La2In3Sn3 in Pmmm, no. 47, (112) facet by DFT-r2SCAN (remark: on (112), C nearest to La, O to In and La) → r2SCAN dissociative adsorption energy of CO2 (adjacent fragments) -0.16 eV
ZrNi4Sn in F-43m, no. 216, (100) facet by DFT-r2SCAN (remark: on (100), C next to Ni, O to Zr) → r2SCAN dissociative adsorption energy of CO2 (adjacent fragments) -1.39 eV
GaGeSb in P-3m1, no. 164, (01-11) facet by DFT-r2SCAN (remark: on (01−11), C next to Ga, O to Ge) → r2SCAN dissociative adsorption energy of CO2 (adjacent fragments) 1.36 eV
SrCu2Sn2 in C2/m, no. 12, (40-1) facet by DFT-r2SCAN (remark: on (40−1), C next to Sr, O to Sn and Sr) → r2SCAN dissociative adsorption energy of CO2 (adjacent fragments) -0.47 eV
tetragonal WSi2, (110) facet by DFT-r2SCAN (remark: on (110), next to Si and W) → r2SCAN dissociative adsorption energy of CO2 (adjacent fragments) -0.46 eV